First-principles data

crystal & symmetry & method & average interband ε₂ between 800 and 2500 nm \\
\hline
Y2Co3Al9 & Cmcm & r2SCAN meta-GGA & 18 \\
CoCr$_3$V$_4$ & Pmmm & r2SCAN meta-GGA & 41 \\
Sn$_6$Ni$_4$Sc & I-42m & r2SCAN meta-GGA & 34 \\
HfZrMnRh & P4mm & r2SCAN meta-GGA & 44 \\